DFT results

* amorphous SiO2 with 4.1 OH per nm², reaction O-H* + HfCp(NMe2)3 → O-Hf(C5H5)(NMe2)2* + HNMe2 (HfCp(NMe2)3 = (cyclopentadienyl)tris(dimethylamido)hafnium) at a full inhibitor layer of methanesulfonic acid (bound by MeSO3H + OH* → CH3SO3* + H2O; 3.4 per nm²), 1.45 nm² cell: r2SCAN+rVV10 (remark: not checked against measurements; from a constrained structure, not a true saddle; one patch of a glass that a learned potential made; the slab has a lower form) transition-state energy relative to the separated reactants 1.36 eV, transition-state energy relative to the adsorbed state 2.10 eV, shift of the transition-state energy by the inhibitor, inhibited less uninhibited surface, each at its best site 2.95 eV